DFT (r2SCAN) run on cubic VW3 (No. 225), neutral vacancy on the tungsten sublattice (next to 8 W), 32-atom cell finished: average outward displacement of the defect's nearest neighbors = -0.063 angstrom, largest displacement magnitude among host-lattice atoms = 0.063 angstrom